Crystal  Method  Remark  Distance to the nearest Al atom (at its lowest site) [Å]  Height above the clean surface's outermost atom (at its lowest site) [Å]  Magnitude of its Hirshfeld spin moment (at its lowest site) [μB]
Nb monomer on Al(100)  r2SCAN+rVV10  the adatom is metastable, as it's lower once it enters or rearranges the surface; functionals disagree on its spin  2.61  1.44  1.50